Simulation summary

Calculations on GePb2C2Sn (space group P3m1) with PET-OMat-S (machine-learned potential) yield a volume per atom of 22.2 Å^3/atom.
Calculations on Mg2CdZnO4 (space group P-4m2) (+1% uniaxial strain along [001]) with PBEsol (remark: doubtful) yield a static relative permittivity of 8.1.
With WC, we obtain for K2NaSbS2Se2 (space group Fmm2) a hole conductivity effective mass (directional harmonic mean) of 1.136 m0.
Calculations on trigonal Ga2Pt2YSr (space group P-3m1) with SOGGA yield a mean density of states in a window of roughly ±0.2 eV centred on E_F of 0.554 states/eV per atom.